Simulation summary

La7Bi (Fm-3m, #225) by r2SCAN meta-GGA -> colour CIELAB (L*) 87, colour CIELAB (a*) -4, colour CIELAB (b*) 7, colour CIELAB (C*) 8
Tb3Ni6Al2 (Im-3m) by r2SCAN meta-GGA -> colour CIELAB (L*) 85, colour CIELAB (a*) -1, colour CIELAB (b*) 13, colour CIELAB (C*) 13